{"formula": "hexagonal gallium(III) nitride", "case": "B substitutional on Ga (B(Ga)), charge +1, spin 1/2, about C3v symmetry, nucleus: Ga with 4 N at 1.93 to 1.94 Å, 1.93 Å from the atom with the most spin, mean of 3 alike", "xc": "HSE06", "remark": "the isotropic part lacks core polarization", "⁶⁹Ga isotropic hyperfine coupling [MHz]": -97.7, "dipolar hyperfine coupling T(⁶⁹Ga) (A∥ = A_iso + 2T) [MHz]": -0.60}